Simulation summary

Crystal, Space group, Method, Result
NiPdO3, C2/c, HSE06, calculated least direct gap 1.80 eV
SrPbTi2O6, Amm2, r2SCAN, hole mass (along c) 0.49 m_e; hole mass (along b) 0.70 m_e; hole mass (along a) 1.4 m_e
Ti5Sn3B, P63/mcm, r2SCAN, formation energy -0.54 eV per atom
Y3ScP4, P2/c, r2SCAN, calculated band gap 0.00 eV
magnesium thioaluminate (MgAl2S4), I-4, r2SCAN, formation energy -1.39 eV per atom
Ag2SnF6, P21/c, HSE06, calculated band gap 3.54 eV
Y2NiSn6, Cmmm, r2SCAN, interband ε2 (3 eV) 18; interband ε2 (5 eV) 7.5
Tl2Cu2TiS4, P42/mcm, r2SCAN, field gradient Vzz (Tl) 2.36 ×10²¹ V/m²; field gradient's asymmetry (Tl) 0.23; field gradient Vzz (Cu) 1.60 ×10²¹ V/m²; field gradient's asymmetry (Cu) 0.60; quadrupole coupling size (Cu) 8.54 MHz; highest NQR line (Cu) 4.52 MHz
Ca3PbTi4O12, Pm, r2SCAN, field gradient Vzz (Pb) 11.6 ×10²¹ V/m²; field gradient's asymmetry (Pb) 0.62
Li3Bi2NpSe6, C2/m, r2SCAN, mean Bader basin volume (Li) 4.2 Å³; mean Bader basin volume (Bi) 23.2 Å³; mean Bader basin volume (Np) 22.0 Å³; mean Bader basin volume (Se) 35.5 Å³
K2BeSi4O10, P21/c, r2SCAN, mean Bader basin volume (K) 20.8 Å³; mean Bader basin volume (Be) 1.4 Å³; mean Bader basin volume (Si) 2.8 Å³; mean Bader basin volume (O) 17.6 Å³
ZnGaAl2, P4/mmm, r2SCAN, width of hyperbolic range 0.00 eV; mean interband ε2 from 800 to 2500 nm 41
dichromium carbide (Cr2C), P-31m, r2SCAN, resistivity times mean free path along worst axis 75.0 ×10⁻¹⁶ Ω m²
La3Zn2Ge, P-3m1, r2SCAN, net magnetic moment 0.00 μB per atom
AgCoCl4, P2/c, r²SCAN+U+rVV10, net magnetic moment 0.00 μB per atom
Cr2IrC, R3m, r2SCAN, plasma frequency 3.81 eV; rms Fermi velocity 2.95 ×10⁵ m/s; resistivity times mean free path 10.9 ×10⁻¹⁶ Ω m²; lowest plasma frequency 2.59 eV; highest plasma frequency 4.29 eV; resistivity times mean free path along best axis 9.06 ×10⁻¹⁶ Ω m²